Computed values

When an O atom (bonded to 3 In and 1 Zn; 2.77 Å from the defect) at an O vacancy (charge +2; the missing O was bonded to 2 In and 1 Zn; nearest metals In at 2.2 Å, In at 2.3 Å, Zn at 2.5 Å, Zn at 2.9 Å and Ga at 3.5 Å) in amorphous In-Ga-Zn-O (In:Ga:Zn = 2:1:2) is calculated with r²SCAN (remark: not checked against measurements; a learned potential made the glass; without the cell's charged background, about 0.2 eV higher per unit of positive charge; with the core hole its sign may differ), the initial-state O 1s core-level binding energy shift relative to the O average in the defect-free film is 0.72 eV and the initial-state O 1s core-level shift (CLS) from the same atom's binding energy in the pristine structure is 0.57 eV.
When the reaction Ir(C2H4)2(Cp)* → Ir(C2H4)(Cp)* + C2H4* on Ir(211) is calculated with harmonic transition-state theory on rev-vdW-DF2 (remark: this method missed its lab check on barriers; it probably has a faster way to split; only an estimate, as no saddle converged; further bonds break past the saddle), the log10 of the reactive uptake coefficient per gas-surface collision at T = 300 °C is 0.0.
We ran r²SCAN on 30° Shockley partial dislocation with an B interstitial in C [No. 227] (Burgers vector 1/6⟨112⟩, line along ⟨110⟩, glide plane (111), core structure: glide set, with its core atoms paired along the line, one defect per 10.1 Å of line) (remark: not checked against measurements) and found that its Fermi level above the bulk VBM at which the defect at the core changes between charge states +1 and 0 is 1.23 eV, its Fermi level above the bulk VBM at which the defect at the core changes between charge states 0 and -1 is 2.40 eV, its Fermi level above the bulk VBM at which the defect at the core changes between charge states -1 and -2 is 2.88 eV, its (+1/0) transition level above the bulk valence band maximum for the defect in bulk material is 0.69 eV and its (0/-1) transition level above the bulk valence band maximum for the defect in bulk material is 1.94 eV.
We ran HSE on wurtzite ZnO with Ca on 50% of the cation sites (stress-free, one quasi-random Zn24Ca24O48 cell) (remark: not checked against measurements) and found that its squared thickness-mode coupling factor k_t² is 38.3 %.
When a metal with a share of the trapped electrons at an O vacancy (charge 0) in amorphous In-Ga-Zn-O (In:Ga:Zn = 5:1:6) is calculated with LAK on r²SCAN geometries (remark: such values missed their lab check, which had only other elements; a learned potential made the glass; some sites may ionize in a larger cell; some sites include a lasting rearrangement of the glass), the mean absolute ¹¹⁵In NQCC (C_Q) for 26 sites occupied by In is 249 MHz, the minimum magnitude of the ¹¹⁵In quadrupolar coupling constant C_Q over 26 In sites is 89 MHz, the ¹¹⁵In C_Q magnitude (max. of 26 In sites) is 394 MHz, the standard deviation (1σ) of the magnitude of the ¹¹⁵In quadrupolar coupling constant C_Q over 26 In sites is 78 MHz, the mean abs(C_Q) of ¹¹⁵In bonded to 3 O (14 sites) is 272 MHz and the mean abs(C_Q) of ¹¹⁵In bonded to 4 O (9 sites) is 227 MHz.
When the band of the antisymmetric Ti-N stretch of N bonded to Mo and five Ti (the lower in wavenumber of 2 such; one mode per cell) at the reacting site after the step MoO2Cl2 → MoO2Cl* + Cl* on bare TiN(100) (1.2 nm² cell) is calculated with GGA-PBEsol (remark: such values missed their lab check in r2SCAN+rVV10; the product may have lower forms), the harmonic frequency is 518 1/cm.
We ran HSE06 on r²SCAN geometries on an O atom (bonded to 2 Ga at 1.77 to 1.78 Å) in amorphous In-Ga oxide (In:Ga = 1:2) (defect-free, quenched sample 8) (remark: such values missed their lab check; a learned potential made the glass; the sign means little, as η is near 1) and found that its ¹⁷O quadrupolar coupling constant C_Q is -5.23 MHz.
When an O atom (bonded to 2 Ga and 1 Zn; 2.65 Å from the defect) at an O vacancy with one H 2.0 Å away (charge -1; as H on metal; the missing O was bonded to 2 Ga and 2 Zn; the metals nearest to the vacant site are Ga at 1.5 Å, Zn at 1.6 Å, Ga at 2.0 Å, Zn at 2.7 Å and Zn at 2.8 Å) in a-GaZnO (Ga:Zn = 2:1) is calculated with r²SCAN (remark: not checked against measurements; a learned potential made the glass; metals trap two of the electrons; without the cell's charged background, about 0.2 eV higher per unit of positive charge; with the core hole its sign may differ), the initial-state O 1s core-level binding energy shift relative to the O average in the defect-free film is 0.10 eV and the initial-state O 1s core-level shift (CLS) from the same atom's binding energy in the pristine structure is -0.20 eV.
When an interstitial P atom in Ga<sub>7</sub>AlAs<sub>8</sub> [No. 216] (ordered phase of the alloy) is calculated with r²SCAN, the closest phosphorus–gallium distance, charge state +1 is 2.22 Å, the closest phosphorus–gallium distance, charge state 0 is 2.29 Å and the closest phosphorus–gallium distance, charge state -1 is 2.24 Å.
When the F–Mg complex (F<sub>O</sub>–Mg<sub>Al</sub>) in theta-Al<sub>2</sub>O<sub>3</sub> (charge -1, spin 1/2, on the O site with 3 Al at a mean 1.83 Å and the Al site with 6 O at a mean 1.93 Å, about C1 symmetry, nucleus: Al with 6 O at 1.78 to 2.04 Å, 3.23 Å from the atom with the most spin) is calculated with HSE (remark: this charge is never the stable one; the isotropic part lacks core polarization), the isotropic hyperfine parameter a for ²⁷Al is 75.5 MHz and the ²⁷Al dipolar hyperfine coupling b (A<sub>∥</sub> = a<sub>iso</sub> + 2b) is 2.69 MHz.
When Ag on Si's site in HfSiO4 [I41/amd] (with the pure elements as reservoirs) is calculated with HSE (remark: not checked against measurements), the formation energy with the Fermi level at midgap is 11.20 eV, the stable charge state q at midgap E<sub>F</sub> is -2 e, the ΔE<sub>f</sub>(q = +1) with the Fermi energy at the VBM is 11.95 eV, the ΔE<sub>f</sub>(q = -1) with the Fermi energy at the VBM is 15.39 eV, the ΔE<sub>f</sub>(q = -2) with the Fermi energy at the VBM is 18.45 eV and the ΔE<sub>f</sub>(q = -3) with the Fermi energy at the VBM is 22.75 eV.
We ran r²SCAN molecular dynamics on the recoil ejection of H from the surface of (-111) surface of monoclinic HfO<sub>2</sub>, originally clean, then dosed with 0.8 HBr per nm² (H atom 0.39 Å below the topmost atom, with 1 H-O bond to the surface, 5.704 eV recoil along the outward surface normal, 1.31 nm² cell, 0 K, single trajectory) and found that its elevation of H relative to its starting height at an elapsed time of 1.74 fs is 0.53 Å, its elevation of H relative to its starting height at an elapsed time of 4.18 fs is 1.03 Å, its elevation of H relative to its starting height at an elapsed time of 9.28 fs is 1.52 Å and its elevation of H relative to its starting height at an elapsed time of 18.51 fs is 2.04 Å.
When the reaction Ni(CO)4 → Ni(CO)3* + CO (neutral ligand's displacement) on β-Si3N4(0001) with 6.0 NH2 and 6.0 NH per nm² (1.50 nm² cell) is calculated with HSE06-D3(BJ)//r²SCAN+rVV10 (remark: not checked against measurements), the binding energy before reaction (negative if bound) is -0.45 eV, the ΔE<sub>rxn</sub> from the separated reactants to the separated products is 0.27 eV, the reaction energy at the most stable site found, from separated reactants to separated products is 0.10 eV, the ΔE<sub>rxn</sub> from the separated reactants to the adsorbed products, prior to desorption is 0.19 eV and the product desorption energy is 0.09 eV.
When the recoil ejection of H from the surface of GaAs(100)-(2×2), ending in As dimers with one H each (kick along the outward normal to the H atom, which has 1 H-As bond to the surface and is outermost, 1.28 nm² cell at 0 K) is calculated with r²SCAN (remark: not checked against measurements), the vertical dissociation energy for removing a neutral hydrogen atom at fixed geometry is 3.11 eV.
We ran rev-vdW-DF2 on SiCl<sub>2</sub>I<sub>2</sub>(ads) → SiCl<sub>2</sub>I(ads) + I(ads) on NiSi(010) (Ni/Si termination, b < a < c) (remark: this method missed its lab check) and found that its transition-state energy relative to the adsorbed reactant is 0.19 eV and its transition-state level on the energy profile, with the gas-phase reactant as zero is -0.67 eV.
When an N atom (bonded to 3 Si at 1.77 to 1.81 Å; 4.6 Å from the defect's centre; 5.2 Å into the amorphous Si3N4 from the other interface) at an N vacancy (charge 0; spin moment 1 μB; 6.2 Å into the amorphous Si3N4 from the interface) in a stack of SiO<sub>2</sub>/Si<sub>3</sub>N<sub>4</sub> stack is calculated with HSE06 ΔSCF (remark: atoms' shifts narrowly missed their lab check; one small model of the interface; the mean of any spin-split line), the ΔBE(N 1s) vs. the interior mean of defect-free amorphous Si<sub>3</sub>N<sub>4</sub> is 0.52 eV.
We ran B2GP-PLYP-D3(BJ)//ωB97X-D3(BJ) on gaseous Cr(CO)5(NCMe) (name: (acetonitrile)pentacarbonylchromium) (remark: not checked against measurements; the ion may have a lower form; spin-contaminated) and found that its adiabatic electron affinity for forming the anion as weakly bound fragments is 0.59 eV.
We ran DFT-LDA on Sr-doped, O-deficient tetragonal Hf<sub>0.5</sub>Zr<sub>0.5</sub>O<sub>2</sub> (P42/nmc) with Sr on 6.25% of cation sites and compensating vacancies on 3.12% of O sites (0% biaxial strain relative to the polar phase's (111) plane, lowest-energy orientation for this phase, one Hf<sub>15</sub>Zr<sub>15</sub>Sr<sub>2</sub>O<sub>62</sub> SQS cell) (remark: the same calculation in r2SCAN+rVV10 missed its lab check; the tetragonal cell is distorted, and is tetragonal only on average) and found that its total energy difference with respect to the Pca2_1 ferroelectric film is -26.9 meV per formula unit.
We ran r²SCAN on HSE06 geometries on the Be–vacancy complex (Be<sub>Al</sub>–v<sub>N</sub>) in AlN (charge -1, spin 1/2, about Cs symmetry, nucleus: Al with 3 N at 1.92 to 1.96 Å, 2.98 Å from the atom with the most spin, mean of 2 alike) (remark: the sign means little, as η is near 1) and found that its e²qQ/h of ²⁷Al is 4.86 MHz.
We ran rev-vdW-DF2 on the Langmuir–Hinshelwood step CH<sub>3</sub>OH* + I* → CH<sub>3</sub>O* + HI* on the (321) surface of Mo precovered with 5.4 I per nm² (periodic surface cell of 1.11 square nanometres) (remark: this method missed its lab check on clean surfaces' barriers; it binds differently on the clean surface) and found that its difference in gas-referenced transition-state energy between the covered and clean surfaces (covered − clean) is 1.54 eV.
When a Zn atom (neighbours O at 1.87, 1.88 and 1.96 Å; nearest metal Zn at 2.86 Å; 2.35 Å from the defect) at an O vacancy (charge +2; the missing O was bonded to 1 Ga and 2 Zn; nearest metals Zn at 2.1 Å, Zn at 2.3 Å, Ga at 2.9 Å, Zn at 3.1 Å and Zn at 3.2 Å) in amorphous In-Ga-Zn-O (In:Ga:Zn = 1:1:4) is calculated with LAK on r²SCAN geometries (remark: such values missed their lab check; a learned potential made the glass), the ⁶⁷Zn quadrupole coupling C_Q (eQV_zz/h) is 50.8 MHz and the quadrupolar asymmetry parameter η<sub>Q</sub> is 0.37.
When H at an interstitial site in amorphous In-Sn oxide (In:Sn = 5:1 at. ratio) (S2 (155-atom structural model)) is calculated with r²SCAN (remark: a learned potential made the glass; not checked against measurements), the mean ΔE over all O sites (reference: most stable form found), charge +1 is 1.04 eV and the σ(E) across all O sites at charge +1 is 0.46 eV.
We ran r²SCAN molecular dynamics on one impact of a neutral 25 eV He atom on bare W(100) slab (normal incidence, impact line 1.16 Å from one top W atom and 1.63 Å from another top W atom, slab at 0 K, at peak force on the projectile) (remark: one trajectory, not a mean) and found that its net force on the projectile is 82.2 eV/Å, its distance from the impinging particle to its closest tungsten neighbor is 1.04 Å, its depth of the impinging particle referenced to the topmost atom of the host (positive downwards) is 4.32 Å and its kinetic energy carried by the projectile is 0.74 eV.
We ran r²SCAN+rVV10 on the etch step Br2(g) → Br (held as an anion, near the surface but with no covalent bond to it) + Br (on the site's own Si and its neighbour Si), with the surface's Si-Si (the named bond) parted (the first reaction of Br2 near the Si-Si chain bond of (*Si)(*SiH)SiBr2; once the site has reacted with 1 HBr) on (110)-oriented silicon in which every top surface atom carries one H atom (lateral cell size: 1.25 nm²) and found that its ΔE<sub>ZPE</sub>, adsorbed reactant to TS is -0.02 eV, its zero-point correction to the barrier measured from the separated reactants is 0.00 eV, its ΔE<sub>ZPE</sub> of adsorption into the pre-reaction state is 0.01 eV and its vibrational zero-point correction to the product energy with respect to the infinitely separated reactants is 0.02 eV.